DFT results

When a surface O atom (bonded to H, and to N of the adsorbate; accepting an H bond from O, donating an H bond to O; 0.5 Å above the adsorbate-free surface's top heavy atom) beside reacted NH (turned into H2NO (with OH from the slab, on Si)) on hydroxylated α-quartz SiO$_2$(0001) (9.7 geminal OH/nm²) (adsorbed at a surface density of 0.70 × 10¹⁴ per cm²) is calculated with HSE06 ΔSCF on r²SCAN+rVV10 geometries (remark: its lab check passed, but had no case like this; other products may be lower), the core-level O 1s binding energy (from the vacuum level of the adsorbate-free surface, calibrated to one measured line) is 539.29 eV and the core-level O 1s binding-energy shift (relative to the substrate's own line) is 1.31 eV.